First-principles data

Calculations on a (001)-oriented surface of η-AuSn4 in Ccce, No. 68 (13.1 Å film) with DFT (PBE) yield an electron work function of 4.24 eV.

Calculations on the (010) surface of Pd2Pt4Ge3 in Amm2 (17.4 Å film) with DFT-LDA yield an electron work function of 5.32 eV.

Calculations on a (11-20)-oriented surface of WC-type TaC (4.5 Å film) with DFT (PBE) yield an electron work function of 4.17 eV. Experimentally, TaC (Fm-3m) has a work function of 3.93 eV (298 K).

Calculations on a (100)-oriented surface of Ru3Co in Imm2, No. 44 (4.0 Å film) with DFT (PBE) yield an electron work function of 4.09 eV.

With vdW-DF-cx, we obtain for a (010) film of NbMn (about 11 Å thick ({110} on the underlying cubic axes), with Cr for the outermost Mn) an electron work function of 4.33 eV.

Calculations on a (10-10) film of Ru (about 9 Å thick, with Co for the outermost Ru) with DFT-LDA yield an electron work function of 5.26 eV.

With DFT (PBEsol), we obtain for a (001)-oriented surface of B20 MnSi (4.5 Å film) an electron work function of 4.47 eV.

With DFT-LDA, we obtain for the (110) surface of TiTaC2 in P4/mmm (8.8 Å film) an electron work function of 4.23 eV.

With DFT (PBEsol), we obtain for a (010)-oriented slab of CoCuSi2 (about 11 Å thick (on the ordered crystal's own axes), with Li for the outermost Cu) an electron work function of 2.53 eV.

With DFT (PBEsol), we obtain for a (10-11)-oriented slab of Li3Al2 (about 11 Å thick ({411} on the underlying cubic axes)) an electron work function of 3.27 eV.

Calculations on the (010) surface of TiVSi4 in Amm2 (3.5 Å film) with DFT (PBE) yield an electron work function of 4.56 eV.

Calculations on a (10-10)-oriented surface of α-Ta2C (8.1 Å film) with DFT (PBE) yield an electron work function of 3.71 eV.

With DFT (PBE), we obtain for the (100) surface of Ti3TaNi2Al6 in P2/m (13.5 Å film) an electron work function of 4.67 eV.

Calculations on a (100)-oriented slab of CoFe (about 8 Å thick) with DFT (PBE) yield an electron work function of 4.04 eV.

With DFT (PBE), we obtain for the (100) surface of MnP-type CrP in Pnma (10.6 Å film) (remark: doubtful) an electron work function of 4.89 eV.

Calculations on the (001) surface of epsilon-FeSi in P213 (8.8 Å film) with DFT (PBE) (remark: doubtful) yield an electron work function of 4.55 eV.

With LAK, we obtain for the (010) surface of HfPtSi in Pnma (7.7 Å film) an electron work function of 4.62 eV.

With r2SCAN+D3(BJ)-ATM, we obtain for a (001)-oriented surface of orthorhombic PdGe (6.2 Å film) an electron work function of 4.44 eV.

Calculations on a (010)-oriented surface of ZrNb3 in Cmmm, No. 65 (9.6 Å film) with DFT (PBEsol) yield an electron work function of 4.41 eV.

With r2SCAN meta-GGA, we obtain for a (11-20)-oriented surface of HfZrTiN3 in P3m1, No. 156 (6.3 Å film) an electron work function of 3.13 eV.

Calculations on As substituting for Se (site 1 of 4) in a sheet of Sn2GeS2Se4 (25% As) with DFT (PBE) (remark: doubtful) yield an electron work function of 4.35 eV.

With DFT (PBEsol), we obtain for a neutral selenium vacancy defect in a sheet of NbSe2 (36-atom cell) an electron work function of 5.39 eV.

With rev-vdW-DF2, we obtain for a sheet of CuCrTe2 in P-4m2 (2 layers) an electron work function of 4.74 eV.

With DFT (PBE), we obtain for a (100)-oriented surface of BaCuSbF in P4/nmm, No. 129 (9.0 Å film) an electron work function of 3.78 eV.

With DFT-LDA, we obtain for a (11-20)-oriented surface of SnC in P3m1, No. 156 (7.1 Å film) an electron work function of 4.52 eV.

Calculations on a (11-20)-oriented surface of NiZnSe2 in R-3m, No. 166 (7.2 Å film) with DFT (PBE) yield an electron work function of 4.66 eV.

Calculations on a (111)-oriented surface of NaTh3 in Pm-3m, No. 221 (11.4 Å film) with DFT (PBEsol) yield an electron work function of 3.46 eV.

Calculations on a (001)-oriented surface of PdNiSi2 in P21/m, No. 11 (11.7 Å film) with DFT (PBEsol) yield an electron work function of 4.61 eV.

Calculations on a (0001) film of LaAl3 (about 9 Å thick) with HSE06 hybrid DFT (remark: doubtful: this k-mesh is coarse for a metal) yield an electron work function of 3.02 eV.

With rSCAN, we obtain for the (100) surface of NbAs2 in C2/m (12.3 Å film) an electron work function of 4.88 eV.

Calculations on a sheet of PbSnO2 in P4mm (4 layers) with r2SCAN meta-GGA (remark: doubtful) yield an electron work function of 5.62 eV.

With DFT (PBEsol), we obtain for the (010) surface of YCN in C2/m (3.7 Å film) an electron work function of 4.28 eV.